Simulation summary

formula; symmetry; case; functional; remark; result; lab value
Si2(CN2)N2; Pba2; -; the Bethe-Salpeter equation for an X-ray absorption spectrum (on r2SCAN's bands); at one of N's 4 sites; σ_abs at the first N K-edge XAS peak (BSE) 3.82 Mb; -
Eu2Os2B2C; C2/m; -; r2SCAN; -; total magnetic moment per atom 0.00 μ_B/atom; -
(10-10) Ta2Co3Si surface; P63/mmc; -; r2SCAN; -; γ_surf 2.83 J/m^2; -
MgCrTi(PO4)3; R3c; -; r2SCAN+U; without scattering by spins; "lattice thermal conductivity along the a axis at 300 K from the Boltzmann transport equation with r2SCAN+U 4.27 W m⁻¹ K⁻¹; κ_lat,b (300 K, BTE, r²SCAN+U) 4.27 W m⁻¹ K⁻¹; κL along c at 300 K (r2SCAN+U, phonon BTE) 3.89 W m⁻¹ K⁻¹; lattice thermal conductivity along the most conductive direction at 300 K (BTE, r2SCAN+U) 4.27 W m⁻¹ K⁻¹; orientation-averaged κph at 300 K with all elements monoisotopic (Boltzmann transport, r2SCAN with a Hubbard U correction) 4.15 W m⁻¹ K⁻¹"; -
BiSb3Se6; P21/m; -; HSE06; -; "computed minimum direct energy gap 1.08 eV; computed band gap with SOC 0.56 eV"; -
(110) Ga4GeSb2Se surface; I-42m; -; r2SCAN+rVV10; -; γ_surf 0.69 J/m^2; -
CrPd4; I4/m; -; r2SCAN; -; atomic volume 14.8 Å3/atom; -
Ni2Co3O8; C2/m; -; r2SCAN; -; "largest site-resolved magnetic moment 1.41 μB; saturation magnetic polarisation Js 0.00 T; abs((N_↑ − N_↓)/(N_↑ + N_↓)) at EF 0.00 %; energy gain of the FM state over the most stable alternative spin configuration -10 meV per magnetic atom"; -
CaScPd2; P4/mmm; -; r2SCAN; -; "density 6.27 g/cm³; energy relative to competing phases -7 meV/atom; E_coh 4.39 eV/atom; N(EF) 0.53 per eV per atom"; -
Ag2InAlO4; P-3m1; -; strained cells' levels (r2SCAN, without spin-orbit coupling); -; deformation potential constant for holes 3.5 eV; -
SmAg2Zn3; P6/mmm; -; r2SCAN; 4f levels left out; computed Eg 0.00 eV; -
(010) La4S3 surface; Cmmm; -; r2SCAN; -; γ_surf 0.66 J/m^2; -
(130) Zr3ZnO surface; Cmcm; -; r2SCAN; -; γ_surf 1.63 J/m^2; -
pyrite-type stannic oxide; -; -; HSE06; -; computed minimum direct energy gap 2.68 eV; SnO2 (P42/mnm): band gap = 3.5 eV (n-type electrode)
Lu2Ir3Si5; Ibam; -; anisotropic Eliashberg theory in r2SCAN; -; Tc within anisotropic Migdal-Eliashberg theory at the r2SCAN level 1.7 K; -
Co2Ni4Cu; I4/mmm; -; r2SCAN; -; heat of formation 0.01 eV/atom; -
La2GeS; I41/amd; temperature: 300; Boltzmann equation in PET-MAD, on a structure that the potential relaxed and DFT didn't; "without scattering by electrons; metallic, and in good metals electrons carry most of the heat; the lattice part leaves out scattering by electrons, so may be too high"; "direction-averaged lattice thermal conductivity at 300 K from the phonon BTE with a machine-learning interatomic potential 4.49 W m⁻¹ K⁻¹; phonon thermal conductivity in the direction of highest conductivity at 300 K from Boltzmann transport calculations with an ML potential 4.75 W m⁻¹ K⁻¹; lattice thermal conductivity along the least conductive direction at 300 K (BTE, machine-learned potential) 3.99 W m⁻¹ K⁻¹; MLIP-based Boltzmann-transport lattice thermal conductivity anisotropy (highest/lowest direction) at 300 K 1.19; isotopically pure mean κL at 300 K (MLIP, BTE) 4.51 W m⁻¹ K⁻¹; a-axis lattice thermal conductivity at 300 K (BTE, machine-learned potential) 4.75 W m⁻¹ K⁻¹"; -
(11-20) Mg3Ga2Se6 surface; R3; -; r2SCAN+rVV10; -; γ_surf 0.52 J/m^2; -
η-phase (Nb3Ni2Si); -; -; PBEsol; -; "G-modulus 62 GPa; modulus of elasticity in tension 168 GPa"; -
KNO2 (potassium nitrite); P21/c; -; DD-r2SCANH; -; Eg^dir − Eg (DD-r2SCANH) 0.07 eV; -
(013) NdRhCu surface; Imma; -; r2SCAN; -; γ_surf 1.30 J/m^2; -
Sc2O2S (scandium oxysulfide); P-3m1; -; r2SCAN; -; "density 3.79 g/cm³; energy relative to competing phases 7 meV/atom; E_coh 6.66 eV/atom"; -
ScTi2N2; R-3m; -; r2SCAN; -; room-temperature resistivity 38.2 μΩ·cm; -
Cd2Ge2As3P; C2; -; r2SCAN; -; atomic volume 24.5 Å3/atom; -